Calculated properties

AuSnSb (P3m1) by HSE12s => lowest optical phonon at the zone centre (negative if imaginary) 81.71 cm⁻¹
Pd5Ge (C2/m) by BEEF-vdW => density of states within about 0.2 eV of the Fermi level 0.628 states/eV per atom
AgLuFr2I3Br3 (Fmm2) by AM05 => hole mass (harmonic mean over directions) 0.571 m_e
Li2CaSiSTe3 (Cm) by HSE06 => transverse speed of sound in a polycrystal 1.855 km/s, elastic Debye temperature 206.3 K